Task: estimate the HSE06 hybrid DFT result for Zn3Cd3S4Se2 (P3m1, No. 156).
Answer: calculated minimum direct energy gap 2.224 eV

Task: estimate the HSE06 hybrid DFT result for NbFr2SeCl5 (I4mm, No. 107) (ε_[001] = +3%, uniaxial).
Answer: calculated minimum direct energy gap 2.782 eV